Relaxed structures from a DFT study of the reaction GaCl3(g) → GaCl2* + Cl* (dissociative adsorption; GaCl2 goes to the P atom and Cl to the In atom) at two bonded surface atoms (bare In and bare P) on clean InP(111)A-2×2

They can include metastable forms and reference structures, such as a clean host or a free molecule. Learned potentials proposed many of the starting structures, and made any amorphous part.

A slab (Cl3GaH9In45P48), relaxed in r2SCAN+rVV10 with the first 33 atoms held:
106
Lattice="14.4172 0 0 7.2086 12.4857 0 0 0 27.5" pbc="T T F"
H 7.209 0 6
H 3.604 2.081 6
H 10.813 2.081 6
H 14.417 4.162 6
H 3.604 6.243 6
H 10.813 6.243 6
H 7.209 8.324 6
H 10.813 10.405 6
H 18.022 10.405 6
P 0 0 7.43
P 7.209 0 7.43
P 3.604 2.081 7.43
P 10.813 2.081 7.43
P 7.209 4.162 7.43
P 14.417 4.162 7.43
P 3.604 6.243 7.43
P 10.813 6.243 7.43
P 7.209 8.324 7.43
P 14.417 8.324 7.43
P 10.813 10.405 7.43
P 18.022 10.405 7.43
In 2.403 0 8.28
In 9.611 0 8.28
In 6.007 2.081 8.28
In 13.216 2.081 8.28
In 2.403 4.162 8.28
In 9.611 4.162 8.28
In 6.007 6.243 8.28
In 13.216 6.243 8.28
In 9.611 8.324 8.28
In 16.82 8.324 8.28
In 6.007 10.405 8.28
In 13.216 10.405 8.28
P 2.466 0.014 10.829
P 5.976 2.038 10.834
P 13.185 2.123 10.834
P 9.675 4.148 10.829
P 16.814 4.167 10.798
P 13.189 6.194 10.835
P 5.971 6.297 10.838
P 9.611 8.324 10.797
P 16.882 8.324 10.842
P 20.388 10.349 10.838
P 13.19 10.454 10.835
P 16.815 12.481 10.798
In 8.396 2.093 11.634
In 15.605 2.068 11.634
In 4.82 4.166 11.635
In 8.401 6.209 11.598
In 15.607 6.265 11.643
In 12.037 8.324 11.632
In 8.4 10.438 11.598
In 15.608 10.382 11.643
In 19.237 12.481 11.635
In 4.811 0.002 11.809
In 12.02 4.159 11.809
In 19.219 8.323 11.844
P 8.409 2.065 14.187
P 15.617 2.097 14.188
P 4.771 4.168 14.191
P 8.438 6.203 14.151
P 15.634 6.242 14.199
P 11.997 8.323 14.186
P 8.439 10.444 14.151
P 15.634 10.406 14.198
P 19.189 12.478 14.191
P 4.818 0.011 14.331
P 12.026 4.15 14.331
P 4.822 8.323 14.389
In 7.322 8.323 14.944
In 14.389 0.014 15.001
In 7.181 4.146 15.001
In 14.41 8.324 15.015
In 10.783 2.047 15.135
In 3.573 2.113 15.134
In 14.465 4.173 15.147
In 10.802 6.261 15.118
In 10.803 10.385 15.118
In 14.466 12.474 15.147
In 3.583 6.203 15.19
In 17.999 10.443 15.189
P 7.202 8.326 17.54
P 14.393 0.049 17.58
P 7.184 4.114 17.579
P 14.378 8.324 17.616
P 10.636 1.812 17.717
P 3.428 2.348 17.717
P 14.671 4.192 17.735
P 10.602 6.492 17.689
P 10.603 10.154 17.689
P 14.671 12.458 17.735
In 2.549 0.013 17.805
In 5.88 1.894 17.802
In 13.089 2.267 17.801
In 9.756 4.146 17.806
P 17.765 5.959 17.756
In 13.071 6.109 17.813
In 16.969 8.323 17.85
In 13.072 10.538 17.813
P 17.764 10.687 17.754
In 5.818 6.24 18.034
In 20.233 10.41 18.036
Ga 7.971 8.323 19.725
Cl 6.736 6.551 20.531
Cl 6.725 10.091 20.531
Cl 9.803 8.331 20.828

A slab (Cl3GaH9In45P48), relaxed in r2SCAN+rVV10 with the first 33 atoms held:
106
Lattice="14.4172 0 0 7.2086 12.4857 0 0 0 27.5" pbc="T T F"
H 7.209 0 6
H 3.604 2.081 6
H 10.813 2.081 6
H 14.417 4.162 6
H 3.604 6.243 6
H 10.813 6.243 6
H 7.209 8.324 6
H 10.813 10.405 6
H 18.022 10.405 6
P 0 0 7.43
P 7.209 0 7.43
P 3.604 2.081 7.43
P 10.813 2.081 7.43
P 7.209 4.162 7.43
P 14.417 4.162 7.43
P 3.604 6.243 7.43
P 10.813 6.243 7.43
P 7.209 8.324 7.43
P 14.417 8.324 7.43
P 10.813 10.405 7.43
P 18.022 10.405 7.43
In 2.403 0 8.28
In 9.611 0 8.28
In 6.007 2.081 8.28
In 13.216 2.081 8.28
In 2.403 4.162 8.28
In 9.611 4.162 8.28
In 6.007 6.243 8.28
In 13.216 6.243 8.28
In 9.611 8.324 8.28
In 16.82 8.324 8.28
In 6.007 10.405 8.28
In 13.216 10.405 8.28
P 2.461 0.001 10.832
P 5.979 2.032 10.839
P 13.186 2.13 10.832
P 9.668 4.162 10.839
P 16.818 4.162 10.801
P 13.186 6.193 10.832
P 5.979 6.291 10.839
P 9.612 8.325 10.801
P 16.879 8.323 10.832
P 5.979 10.353 10.832
P 13.188 10.455 10.832
P 16.821 12.484 10.8
In 1.188 2.059 11.631
In 8.401 2.097 11.633
In 4.824 4.161 11.633
In 8.401 6.226 11.634
In 15.605 6.264 11.631
In 12.04 8.324 11.631
In 8.399 10.426 11.631
In 15.608 10.382 11.631
In 19.248 12.484 11.631
In 12.017 4.161 11.812
In 4.805 8.325 11.812
In 12.013 12.483 11.812
P 12.002 -0.001 14.182
P 8.429 2.049 14.204
P 1.208 2.091 14.181
P 4.768 4.161 14.205
P 15.625 6.232 14.182
P 8.429 6.274 14.205
P 12.002 8.323 14.182
P 8.416 10.393 14.182
P 15.625 10.415 14.182
P 12.021 4.161 14.334
P 19.22 8.328 14.333
P 12.011 12.479 14.334
In 7.208 4.161 14.854
In 0 -0.001 14.998
In 14.417 8.323 14.998
In 14.466 4.161 15.136
In 10.789 10.362 15.136
In 17.998 10.445 15.136
In 10.815 2.047 15.15
In 3.575 2.095 15.15
In 17.993 6.227 15.15
In 10.815 6.274 15.15
In 7.237 8.341 15.15
In 14.445 12.468 15.15
P -0.001 0.001 17.599
P 7.208 4.163 17.603
P 14.417 8.324 17.599
P 10.679 1.8 17.712
P 3.428 2.335 17.712
P 14.725 4.162 17.719
P 17.845 5.987 17.712
P 10.681 6.522 17.712
P 7.519 8.35 17.712
P 10.659 10.138 17.719
P 17.868 10.669 17.718
P 14.728 12.461 17.712
In 13.137 2.233 17.799
In 13.139 6.09 17.799
In 16.991 8.331 17.799
In 20.332 10.261 17.799
In 13.123 10.548 17.799
In 9.782 12.476 17.799
In 5.865 1.833 17.922
In 9.896 4.161 17.922
In 5.865 6.49 17.922
Ga 7.207 4.162 19.933
Cl 6.168 2.36 20.684
Cl 9.288 4.162 20.685
Cl 6.167 5.962 20.686

A slab (Cl3GaH9In45P48), relaxed in r2SCAN+rVV10 with the first 33 atoms held:
106
Lattice="14.4172 0 0 7.2086 12.4857 0 0 0 27.5" pbc="T T F"
H 7.209 0 6
H 3.604 2.081 6
H 10.813 2.081 6
H 14.417 4.162 6
H 3.604 6.243 6
H 10.813 6.243 6
H 7.209 8.324 6
H 10.813 10.405 6
H 18.022 10.405 6
P 0 0 7.43
P 7.209 0 7.43
P 3.604 2.081 7.43
P 10.813 2.081 7.43
P 7.209 4.162 7.43
P 14.417 4.162 7.43
P 3.604 6.243 7.43
P 10.813 6.243 7.43
P 7.209 8.324 7.43
P 14.417 8.324 7.43
P 10.813 10.405 7.43
P 18.022 10.405 7.43
In 2.403 0 8.28
In 9.611 0 8.28
In 6.007 2.081 8.28
In 13.216 2.081 8.28
In 2.403 4.162 8.28
In 9.611 4.162 8.28
In 6.007 6.243 8.28
In 13.216 6.243 8.28
In 9.611 8.324 8.28
In 16.82 8.324 8.28
In 6.007 10.405 8.28
In 13.216 10.405 8.28
P 2.459 0.001 10.835
P 5.985 2.034 10.834
P 13.185 2.135 10.842
P 2.401 4.156 10.798
P 9.677 4.159 10.838
P 13.186 6.184 10.838
P 5.964 6.292 10.829
P 9.612 8.324 10.797
P 16.873 8.319 10.835
P 20.395 10.357 10.835
P 13.197 10.466 10.828
P 16.827 12.484 10.798
In 12.039 0.002 11.643
In 8.407 2.096 11.634
In 15.605 2.06 11.642
In 4.823 4.156 11.634
In 8.386 6.219 11.598
In 15.608 6.254 11.636
In 12.049 8.332 11.598
In 8.398 10.425 11.631
In 15.616 10.386 11.635
In 4.806 0.006 11.808
In 12.016 4.159 11.845
In 19.218 8.327 11.811
P 12.006 0.013 14.198
P 8.432 2.054 14.189
P 15.613 2.094 14.196
P 4.793 4.154 14.186
P 8.363 6.249 14.152
P 15.629 6.21 14.191
P 12.036 8.368 14.151
P 8.418 10.39 14.186
P 15.635 10.412 14.188
P 4.809 0.015 14.329
P 19.209 8.328 14.334
P 12.005 4.175 14.39
In 10.758 6.341 14.945
In 7.21 4.131 14.999
In 14.446 8.308 15.002
In 7.212 12.48 15.015
In 3.571 2.117 15.146
In 3.59 6.199 15.136
In 7.232 8.325 15.122
In 10.801 10.385 15.118
In 18.009 10.452 15.149
In 14.461 12.476 15.135
In 10.789 2.041 15.19
In 14.462 4.162 15.189
P 10.823 6.235 17.541
P 7.179 4.119 17.576
P 14.471 8.33 17.581
P 7.229 12.455 17.615
P 3.455 2.289 17.734
P 3.457 5.957 17.718
P 7.531 8.269 17.694
P 10.699 10.102 17.689
P 17.92 10.641 17.737
P 14.739 12.466 17.717
P 10.694 1.718 17.756
In 5.912 1.879 17.799
In 13.14 2.211 17.849
P 14.794 4.079 17.753
In 5.919 6.363 17.806
In 17.045 8.309 17.803
In 5.965 10.215 17.815
In 13.154 10.54 17.802
In 9.802 12.431 17.808
In 9.704 3.996 18.033
In 13.323 6.079 18.035
Ga 10.449 6.894 19.729
Cl 9.512 4.943 20.528
Cl 12.601 6.667 20.534
Cl 9.548 8.48 20.841

A slab (Cl3GaH9In45P48), relaxed in r2SCAN+rVV10 with the first 33 atoms held:
106
Lattice="14.4172 0 0 7.2086 12.4857 0 0 0 27.5" pbc="T T F"
H 7.209 0 6
H 3.604 2.081 6
H 10.813 2.081 6
H 14.417 4.162 6
H 3.604 6.243 6
H 10.813 6.243 6
H 7.209 8.324 6
H 10.813 10.405 6
H 18.022 10.405 6
P 0 0 7.43
P 7.209 0 7.43
P 3.604 2.081 7.43
P 10.813 2.081 7.43
P 7.209 4.162 7.43
P 14.417 4.162 7.43
P 3.604 6.243 7.43
P 10.813 6.243 7.43
P 7.209 8.324 7.43
P 14.417 8.324 7.43
P 10.813 10.405 7.43
P 18.022 10.405 7.43
In 2.403 0 8.28
In 9.611 0 8.28
In 6.007 2.081 8.28
In 13.216 2.081 8.28
In 2.403 4.162 8.28
In 9.611 4.162 8.28
In 6.007 6.243 8.28
In 13.216 6.243 8.28
In 9.611 8.324 8.28
In 16.82 8.324 8.28
In 6.007 10.405 8.28
In 13.216 10.405 8.28
P 2.455 0.006 10.832
P 5.974 2.032 10.831
P 13.187 2.137 10.848
P 9.678 4.165 10.842
P 16.81 4.164 10.794
P 13.179 6.18 10.849
P 5.987 6.286 10.83
P 9.618 8.337 10.795
P 16.882 8.325 10.827
P 5.981 10.353 10.836
P 13.187 10.456 10.83
P 16.829 12.482 10.795
In 12.044 0 11.631
In 1.193 2.065 11.646
In 8.4 2.095 11.604
In 4.815 4.163 11.622
In 8.411 6.237 11.621
In 15.607 6.269 11.626
In 12.041 8.325 11.631
In 8.4 10.43 11.639
In 15.608 10.384 11.621
In 4.8 0.001 11.806
In 4.811 8.314 11.803
In 12.009 4.153 11.867
P 1.232 2.106 14.205
P 8.377 2.052 14.158
P 4.779 4.163 14.169
P 8.437 6.284 14.171
P 15.653 6.259 14.177
P 12.007 8.323 14.182
P 8.413 10.394 14.194
P 15.622 10.431 14.166
P 19.226 12.455 14.199
P 4.816 8.3 14.321
P 11.987 12.482 14.325
P 12.005 4.138 14.432
In 7.211 4.189 14.902
In 0.025 0.013 15.009
In 14.425 8.341 14.988
In 10.734 1.979 15.064
In 14.498 4.198 15.116
In 10.789 10.362 15.142
In 17.998 10.397 15.101
In 14.414 12.478 15.128
In 3.617 2.123 15.18
In 3.608 6.202 15.177
In 10.79 6.295 15.167
In 7.242 8.324 15.157
P 7.18 4.209 17.437
P 14.448 8.375 17.587
P 7.267 12.463 17.627
P 7.524 0.019 17.669
P 3.494 2.373 17.749
P 10.964 2.376 17.686
P 14.894 4.341 17.694
P 3.479 6.003 17.745
P 10.736 6.724 17.717
P 7.539 8.355 17.715
P 10.69 10.165 17.731
P 17.881 10.658 17.67
In 2.665 0.031 17.818
In 13.515 2.301 17.823
In 13.166 6.154 17.8
In 17.017 8.323 17.787
In 5.91 10.226 17.802
In 13.151 10.596 17.788
In 5.972 1.966 18.02
In 5.943 6.425 18.022
In 9.647 4.531 18.162
Cl 10.418 1.151 19.261
Ga 7.945 4.212 20.236
Cl 6.554 2.405 20.648
Cl 6.408 5.912 20.653
